First-principles data

We ran detailed balance with unit sticking on optB88-vdW//rev-vdW-DF2 on SiCl3CH3(ads) on Mo(110) (remark: the same calculation in rev-vdW-DF2 missed its lab check on binding energies) and found that its log10 of the desorption rate constant in s⁻¹ (200 °C) is 8.7, its log10 of the desorption rate constant in s⁻¹ (300 °C) is 9.9 and its log10 of the desorption rate constant in s⁻¹ (400 °C) is 10.7.